{"formula": "Hg2SO4", "sg": "P2/c", "xc": "r2SCAN+rVV10", "direction-averaged hole mass mh (harmonic mean) [mₑ]": 0.507}
{"formula": "WC-type NbN", "case": "(10-10) in-plane biaxial strain of -2.4%", "xc": "PBEsol", "remark": "doubtful", "strain energy Es [meV per atom]": 30.34}
{"formula": "NaNiSi2O6", "sg": "C222", "xc": "PBE+U", "formation enthalpy [eV/atom]": -2.41}
{"formula": "NaCu3O2", "sg": "R-3m", "xc": "SevenNet-l3i5 (machine-learned potential)", "elastic stiffness coefficient c11 [GPa]": 56.54, "elastic stiffness coefficient c12 [GPa]": 60.50, "elastic stiffness coefficient c13 [GPa]": 45.58, "elastic stiffness coefficient c33 [GPa]": 67.43, "elastic stiffness coefficient c44 [GPa]": 4.78}